Computed values

compound; system; theory; remark; result
α-cristobalite SiO2(101) with 4.9 single silanols per nm²; "reaction O-V(NMe2)3* + H2O → O-V(NMe2)2(OH)* + HNMe2 (co-reactant's ligand exchange; following O-H* + V(NMe2)4 → O-V(NMe2)3* + HNMe2; the grafted V is bonded to one O of the surface), 1.63 nm² cell"; transition-state theory on rev-vdW-DF2//r²SCAN+rVV10; "r2SCAN+rVV10 missed its lab check on barriers; the products lie above the transition state; the reference surface isn't in its lowest form; the reference surface relaxed to a lower form"; "log10 of the rate constant of crossing the barrier in s⁻¹ (from the adsorbed state, 300 °C) 9.5; log10 of the rate constant of crossing the barrier in s⁻¹ (from the adsorbed state, 400 °C) 9.9"
β-Si3N4(0001) surface with 6.0 OH groups and 6.0 NH groups per nm²; "etch step (*N)SiF3 + HF(g) + NH3(g) → *NH + NH3(g) + SiF4(g) (HF breaking the last Si-N back bond, with NH3 as the proton's relay; once the site has reacted with 2 HF), cell area 1.50 nm²"; transition-state theory on HSE06-D3(BJ)//r²SCAN+rVV10; "r2SCAN+rVV10 missed its lab check on barriers; a higher saddle may lie on the way; a proton is already shared or passed in the adsorbed state; the adsorbed state has already changed a bond; the surface is metastable, as it has a lower form"; "log10 of the rate constant of crossing the barrier in s⁻¹ (from the adsorbed state, 25 °C) -10.3; log10 of the rate constant of crossing the barrier in s⁻¹ (from the adsorbed state, 250 °C) -0.5"